r²SCAN+U and HSE06 predicts that monoclinic Ba$_{3}$Fe$_{2}$Ge$_{4}$O$_{14}$ (C2, no. 5) has an ε$_{∞}$ of 3.47, an ionic dielectric constant of 9.49, a refractive index n of 1.86, a birefringence Δn of 0.082, an electronic zero-frequency reflectivity R(0) of 0.091 and an electronic polarizability of 36.0 Å³ per formula unit.
HSE06 with spin–orbit coupling predicts that conduction electrons in orthorhombic tellurium(IV) oxide (Fdd2, no. 43) has an absolute Seebeck coefficient S(T = 300 K) at doping level N = 1e+18 cm⁻³ of -443 μV K⁻¹, an absolute Seebeck coefficient S(T = 300 K) at doping level N = 1e+19 cm⁻³ of -250 μV K⁻¹, an absolute Seebeck coefficient S(T = 300 K) at doping level N = 1e+20 cm⁻³ of -91 μV K⁻¹ and an absolute Seebeck coefficient S(T = 300 K) at doping level N = 1e+21 cm⁻³ of -51 μV K⁻¹.
r²SCAN+U gives triclinic nickel(II) metavanadate (calculated at 300 K) a frequency at 50% cumulative lattice thermal conductivity for 100 nm grains of 88 cm-1 and a frequency at 90% cumulative lattice thermal conductivity for 100 nm grains of 240 cm-1.
DFT-r2SCAN gives trigonal InAl$_{2}$F$_{9}$ (P321, no. 150) a highest phonon frequency ω$_{max}$ of 759 cm-1, a highest Γ-point LO phonon wavenumber of 759 cm-1, a phonon band centre of 345 cm-1, a Debye temperature from the first moment of the phonon density of states of 661 K, a max. phononic bandgap width of 15 cm-1 and a ZPVE of 64.1 meV atom⁻¹.